At the PET-OMat-S (machine-learned potential) level, Al2Ga2NSb3 [Cm] shows an E_f of -0.05 eV atom⁻¹.
At the DFT (r2SCAN) level, PtIrW2 [Cmmm] shows an E_f of -0.23 eV atom⁻¹.